We ran PBEsol on Mg2LaNbO6 (magnesium lanthanum niobium oxide) (R3) and found that its lowest ω_opt(Γ) (< 0 if imaginary) is 112.6 cm⁻¹, its mean electronic dielectric constant ε_∞ is 4.568, its polarization-averaged long-wavelength refractive index is 2.137 and its birefringence n_∥ − n_⊥ relative to the optic axis is -0.090. We ran MACE-MPA-0+D3(BJ) (machine-learned potential) on Al2As3B2P (Cm) and found that its average volume per atom is 17.2 Å³/atom. We ran r2SCAN on Co2Al3 intermetallic (I4/mmm) and found that its cell parameter a is 2.931 angstrom, its unit cell dimension c is 14.17 angstrom, its density is 5.423 g/cm3 and its average nearest-neighbor distance ⟨d_NN⟩ is 2.435 angstrom. When TiRuCN (Pmm2) is calculated with r2SCAN+SOC, the E_f is -0.26 eV per atom. When Ti2HfMo2 intermetallic (R-3m) is calculated with r2SCAN, the electron-phonon resistivity at 300 K is 57.8 micro-ohm cm. When Sc2Si3 (scandium silicide) (Imm2) is calculated with HSE06, the E_f is -0.56 eV per atom. When Co2ZnGe2 (cobalt zinc germanide) (P-3m1) is calculated with r2SCAN (remark: without LO-TO splitting), the maximum zone-center phonon frequency (no LO-TO splitting) is 298 cm⁻¹. When F3NO4Sn3 (R3) is calculated with PBEsol, the lowest ω_opt(Γ) (< 0 if imaginary) is 46.06 cm⁻¹, the mean electronic dielectric constant ε_∞ is 3.720 and the polarization-averaged long-wavelength refractive index is 1.929. When OSb2Sr4 (I4mm) is calculated with PBEsol (remark: without LO-TO splitting), the maximum zone-center phonon frequency (no LO-TO splitting) is 293 cm⁻¹. When CoO2Pb2Se2Zn (P3m1) is calculated with HSE06 (remark: not the ground state; without LO-TO splitting), the maximum zone-center phonon frequency (no LO-TO splitting) is 575 cm⁻¹. We ran DD-r2SCANH on AcBr2I (Cmcm) and found that its computed minimum direct band gap is 4.741 eV. When Sn7Se5Te2 (R-3m) (+2.25% shear strain between [11-20] and [0001]) is calculated with SevenNet-0 (machine-learned potential) (remark: without LO-TO splitting), the maximum zone-center phonon frequency (no LO-TO splitting) is 156 cm⁻¹. We ran HSE06+D3(BJ) on GePdSe4 (P2/m) and found that its density of states within about 0.2 eV of the Fermi energy is 0.071 states/eV per atom, its polycrystalline shear modulus in the Voigt-Reuss-Hill approximation is 28.37 GPa, its VRH Young's modulus is 70.12 GPa and its VRH Poisson's ratio is 0.236. When Fe6Al3VSi2 (iron aluminum vanadium silicide) (Cmmm) (under uniaxial strain of +1.6% in the [001] direction) is calculated with r2SCAN, the maximum distance from Al to its first-shell neighbors is 2.865 angstrom and the average transverse strain is -0.380 %. When BaZnO2 (barium zincate) (P3121) (uniaxially strained by -3.6% along [0001], zero transverse strain) is calculated with DD-r2SCANH, the computed electronic band gap is 5.25 eV. We ran PET-MAD-S 1.6 (machine-learned potential) on orthorhombic Cu2GeSe3 (Imm2) and found that its E_f is -0.29 eV per atom. When it is measured, the formation enthalpy is -173.9 kJ/mol (298 K, EMF).